Calculated properties

At the scalar-relativistic r2SCAN level, the isolated neutral K–Lu diatomic system (lowest unrestricted SCF solution located) shows a spin-squared expectation value ⟨S²⟩ at 1.3 Å of 1.01, a spin-squared expectation value ⟨S²⟩ at 1.4 Å of 1.01, a spin-squared expectation value ⟨S²⟩ at 1.5 Å of 2.01, a spin-squared expectation value ⟨S²⟩ at 1.6 Å of 2.01, a spin-squared expectation value ⟨S²⟩ at 1.8 Å of 2.04 and a spin-squared expectation value ⟨S²⟩ at 2 Å of 2.02.
According to r2SCAN+rVV10, the reaction O-H* + Mo(PhEt)2 → O-Mo(PhEt)(PhEt·H)* (Mo(PhEt)2 = bis(ethylbenzene)molybdenum) at a full inhibitor layer of bis(dimethylamino)dimethylsilane (bound by SiMe2(NMe2)2 + H* → SiC4H12N* + C2H7N; 2.1 per nm²), less one molecule per cell, on amorphous SiO2 with 4.1 OH per nm² (1.45 nm² cell) (remark: not checked against measurements; a lower path may exist; a spectator ligand has slipped on or left its metal; an unconfirmed saddle; one patch of a glass that a learned potential made; the reference layer relaxed to a lower form; the slab has a lower form) has a ΔE_TS (vs. separated reactants) of 1.62 eV, an energy barrier with respect to the adsorbed state of 2.54 eV and an E_TS(inhibited) − E_TS(uninhibited), each at its best site of 1.72 eV.
According to PBEsol ΔSCF on r2SCAN+rVV10 geometries, an N atom (in C8H24N4Ta; bonded to 2 C and Ta, and to Rh of the surface; one of 2 alike) of reacted Ta(NMe2)5 (split into C8H24N4Ta (on Rh) and C2H6N (on Rh)) on bare Rh(111) (coverage 1.01 per nm²) (remark: its lab check passed, but had no case like this; other products may be lower) has a N 1s core-level binding energy relative to E_F (calibrated against one experimental peak) of 398.56 eV.
According to HSE06 on r2SCAN geometries, an O atom (bonded to 1 Ga and 2 Zn; 3.68 Å from the defect) at an O vacancy (charge +2; the missing O was bonded to 2 In, 1 Ga and 1 Zn; nearest metals Ga at 2.1 Å, In at 2.4 Å, In at 2.5 Å, Zn at 2.7 Å and In at 3.0 Å) in amorphous In-Ga-Zn-O (In:Ga:Zn = 4:2:3) (remark: such values missed their lab check; a learned potential made the glass) has a ¹⁷O C_Q of 4.97 MHz.
At the r2SCAN with HSE06 band edges level, substitutional hafnium on the silicon site in GeSi₃ (No. 115) (ordered alloy, 2g site coordinated by 2 Si and 2 Ge (mean distance 2.38 Å), elemental reservoirs) (remark: not checked against measurements) shows a formation energy (E_F = E_g/2) of 2.14 eV and a stable charge state q at midgap E_F of 0.00 e.
According to r2SCAN, an O atom (bonded to 1 In, 1 Ga and 1 Zn; 3.77 Å from the defect) at an O vacancy holding one H (charge -1; as H on metal; the missing O was bonded to 2 In and 1 Zn; nearest metals In at 1.9 Å, In at 2.0 Å, In at 2.6 Å, Ga at 3.2 Å and Ga at 3.3 Å) in amorphous InGaZnO₄ generated with a cooling rate of 270 K/ps (remark: such values missed their lab check; a learned potential made the glass; metals trap two of the electrons, and in HSE06 such forms are almost never as stable as charge +1; includes a lasting rearrangement of the glass) has a ¹⁷O C_Q of 4.98 MHz and an electric field gradient asymmetry parameter of 0.09.
According to HSE06 + a hydrogenic model with r2SCAN's band mass, substitutional tin on the indium site in In₃AlAs₄ (No. 215) (ordered alloy) (remark: spin-orbit coupling matters here, and is left out; this method missed its lab check) has a (1+/0) defect level above the top of the valence band of 1.04 eV and a (1+/0) defect level below the bottom of the conduction band of 0.00 eV.
According to r2SCAN, monoclinic (P21/c) HfO2 with La on 6.25% of the cation sites and Ta on 6.25% of the cation sites (clamped to the polar phase's (001) plane at +2% biaxial strain, in its own lowest orientation, one quasi-random Hf28La2Ta2O64 cell) (remark: not checked against measurements) has a mean static relative permittivity at constant strain of 20.1, a static permittivity normal to the film at fixed strain, with its long axis in the film's plane and its twofold axis in the film's plane of 23.3, a ⟨ε_∞⟩ of 4.59, a minimum principal static dielectric constant (clamped, constant strain) of 16.1, a second-largest principal static permittivity at constant strain of 20.0 and a greatest principal value of the static relative permittivity tensor at zero strain change of 24.2.
According to r2SCAN+rVV10, acetic acid adsorbed on bare Si(100), with buckled dimers (p(2×2)) (coverage 0.85 per nm², intact) has a net Bader charge of the adsorbate of -1.30 e and a vacuum level shift ΔE_vac due to adsorption of 0.02 eV.
At the r2SCAN ΔSCF on r2SCAN+rVV10 geometries level, a surface Ru atom (bonded to 2 H and 9 Ru; level with the adsorbate-free surface's top heavy atom; one of 3 alike) beside reacted CH3 (turned into CH4 (with H from the slab, with no bond to the surface)) on Ru(0001), with a full layer of H in fcc hollows (coverage 0.99 per nm²) (remark: other products may be lower) shows a Ru 3d5/2 core-level binding energy relative to E_F (calibrated against one experimental peak) of 279.74 eV, a binding energy offset of the ruthenium 3d5/2 photoemission peak from the substrate's own peak of -0.25 eV, an initial-state Ru 3d5/2 chemical shift referenced to the substrate signal of -0.18 eV and a final-state contribution to the Ru 3d5/2 core-level shift relative to the substrate peak of -0.07 eV.
According to r2SCAN+rVV10, the reaction RuCp2 → C10H9Ru* + H* (by C-H scission; RuCp2 = bis(cyclopentadienyl)ruthenium) on bare NiAl(110) surface (cell footprint 0.92 nm²) has a Bader charge on the reacting Ni atom in the transition state of -1.16 e, a Bader charge on the reacting Al atom in the transition state of 1.62 e, a Bader charge on the reacting C atom in the transition state of -0.36 e and a Bader charge on the reacting H atom in the transition state of -0.16 e.
According to HSE06 (partly with r2SCAN force constants) + T-matrix and Boltzmann transport, substitutional carbon on the nitrogen site in β-Si₃N₄ (No. 176) (1 × 10²⁰ cm⁻³ uncharged defects at 2c N sites (on the C_3 axis), each with 1 unpaired electron, orientation-averaged) (remark: the same calculation in r2SCAN missed its lab check; leaves out scattering by the defect's spin or reorientation; this method makes the pure crystal's conductivity far too high; a defect's relative effect may be much too large) has a relative lowering of the 300 K lattice thermal conductivity of 13 %.
According to r2SCAN+rVV10, single Cs atom on freestanding pristine monolayer 1T-ZrS₂ (activated state for permeation through the membrane) has a sheet distortion energy (E_dist) of 5.54 eV.
At the ωB97M-V//ωB97X-D3(BJ) level, dissociative ionization of gaseous CH₂OH into HOCH + H⁺ + 2 e⁻ by electron impact (parent molecule: hydroxymethyl radical) (remark: not checked against measurements) shows a thermochemical reaction threshold ΔE(0 K) of 16.89 eV.
According to HSE06+rVV10 on r2SCAN+rVV10 geometries, W/1H-MoSe₂ monolayer with one upper-face Se monovacancy (one W atom, no substrate) (remark: not checked against measurements; assumes that the spin changes freely) has an energy barrier for penetration through the sheet from above, measured from the landing site of 4.01 eV and an activation energy for passing through the sheet from below, starting from the landing site of 2.46 eV.
At the ωB97M-V/SMD//B3LYP-D4 level, the breaking of the Ge-Si bond in a cluster model of SiGe, GeH(SiH₃)F-SiH₃, on reaction with HF₂⁻ in the aqueous phase (associative attack at 1 molar etchant, with 3 more water molecules included explicitly) (remark: this method missed its lab check) shows a reactant-complex free energy at 25 °C, referenced to the free reactants of 20.9 kJ mol⁻¹, a first transition-state free energy referenced to the reactants at infinite separation (germanium–fluorine bond formation, 25 °C) of 36.9 kJ mol⁻¹, a ΔG for forming the first intermediate, an adduct, from the separate reactants at 25 °C of 14.6 kJ mol⁻¹, a G(INT2) − G(separated reactants) at 25 °C (bond broken, new group on the center) of 135.6 kJ mol⁻¹, a ΔG‡(TS3) relative to separated reactants (Ge–F formation + 2 H transfers, 25 °C) of 140.9 kJ mol⁻¹ and a Gibbs free energy of the product complex relative to the separated reactants at 25 °C of -21.2 kJ mol⁻¹.
According to LAK on r2SCAN geometries, crystalline germanium (Fd-3m) with 3.4×10²⁰ cm⁻³ of antimony impurities occupying 0.781% of the lattice sites (periodically repeated neutral dopants, lattice constants fixed at the undoped r2SCAN values, no SOC, L-point conduction band edge) (remark: not checked against measurements) has a penetration of the Fermi level into the rigid conduction band of the undoped host filled with as many electrons of 0.271 eV and a Fermi-level DOS of the undoped crystal in the rigid-band approximation (RBA) at the same electron density n of 2.1e+21 per eV per cm³.
According to optB86b-vdW on r2SCAN geometries, Li impurity in CoSi₂ (No. 225) (chemical potentials bounded by the elemental phases or spontaneous vacancy formation, competing compounds not considered) (remark: not checked against measurements) has an equilibrium E_a for interstitial diffusion from the ground-state site, Co-rich of 2.53 eV and an equilibrium E_a for interstitial diffusion from the ground-state site, Si-rich of 2.53 eV.
At the PBE0-D3(BJ)//ωB97X-D3(BJ) level, the gas-phase ion-pair formation e⁻ + SbCl2(NMe2) → SbCl2⁻ + NMe2⁺ + e⁻ (remark: not checked against measurements; a ground state's spin is unsure; the ion is taken intact, though it has a lower isomer) shows a thermochemical reaction threshold ΔE(0 K) of 9.18 eV.
At the binary-encounter-Bethe (BEB) theory on Hartree-Fock orbitals with an ωB97M-V threshold level, gaseous CaF2 (name: calcium difluoride) (remark: not checked against measurements) shows a total electron-impact ionization cross section at 100 eV of 5.24 Å², a total electron-impact ionization cross section at 200 eV of 4.57 Å², a total electron-impact ionization cross section at 500 eV of 2.91 Å² and a total electron-impact ionization cross section at 1000 eV of 1.83 Å².
According to HSE06 on r2SCAN geometries, an O atom (bonded to 3 In and 1 Ga at 1.87 to 2.41 Å) in amorphous In-Ga-Zn oxide (In:Ga:Zn = 4:1:1) (defect-free, quenched sample 3) (remark: such values missed their lab check; a learned potential made the glass) has a ¹⁷O C_Q of 3.57 MHz.
According to ωB97M-V//ωB97X-D3(BJ), the gas-phase dissociative ionization e⁻ + ZnMe(Me-amd) → Zn(Me-amd) + CH3⁺ + 2 e⁻ (Me-amd: N,N'-dimethylacetamidinato) (remark: not checked against measurements) has a thermochemical reaction threshold ΔE(0 K) of 12.92 eV.
According to r2SCAN ΔSCF on HSE06 geometries, a Si atom (bonded to 3 Si at 2.35 to 2.45 Å; 2.4 Å from the defect's centre; 3.3 Å into the Si from the interface) at a Si vacancy (charge -1; spin moment 1 μB; 1.8 Å into the Si from the interface) in a stack of Si₄O₅N₂ film on the Si(001) substrate (remark: atoms' shifts narrowly missed their lab check; one small model of the interface; the mean of any spin-split line; the frozen core made Si's shifts 12% too large in test molecules) has a Si 2p binding energy shift with respect to the average in the interior of defect-free silicon of -0.88 eV.
At the ωB97X-D3(BJ) level, gaseous AsBr2⁺ (singlet, cation of: arsenic dibromide) shows a vibrational wavenumber in the harmonic approximation (mode 1 out of 3, lowest first) of 128 1/cm, a vibrational wavenumber in the harmonic approximation (mode 2 out of 3, lowest first) of 370 1/cm and a vibrational wavenumber in the harmonic approximation (mode 3 out of 3, lowest first) of 377 1/cm.